gas-phase reaction Ge(OAc)2 → Ge(OAc) + OAc by CCSD(T)//PBE0-D3(BJ) (remark: not checked against measurements; the program warned about an electronic state) → bond strength as the dissociation enthalpy at T = 298 K 406.8 kJ mol⁻¹